Q: What does r²SCAN+rVV10 give for the reaction Zn(CH3)2(g) → ZnCH3* + CH3* (dissociative adsorption; ZnCH3 goes to the P atom and CH3 to the Ga atom) at two bonded surface atoms (bare Ga and bare P) on clean GaP(110) (1.25 nm² cell) (remark: its k-points omit Γ, so the gap may be too wide)?
A: The energy of the slab's highest occupied state with respect to vacuum prior to reaction is -5.79 eV and the lowest unoccupied orbital energy of the unreacted slab on the vacuum scale is -3.92 eV.